DFT results

A15 Nb3Pb (Pm-3n) by PBE (remark: doubtful) → density of electronic states g(E) within roughly 0.4 eV on either side of the Fermi level 1.069 states/eV per atom
BaCaF2Cl2 (Imma) by PET-MAD-S 1.6 (machine-learned potential) (remark: doubtful: the cell and its end members may not have kept one structure) → ΔE_mix vs. P4/nmm CaFCl and P4/nmm BaFCl 42.40 meV/atom
Ga2Al3P4As (R3m), (11-20) facet, film thickness 3.9 Å by PBEsol → γ_surf 0.73 J m-2
Co2PtNiAl4 (P4/mmm) by PBEsol → bulk modulus K 191 GPa